First-principles data

compound, symmetry, theory, remark, ΔE_mix vs. P21/m LiSbS2 and P21/m LiSbSe2 [meV per atom]
LiSbSeS, Pm, DFT-r2SCAN, doubtful: the cell and its end members may not have kept one structure, 9.282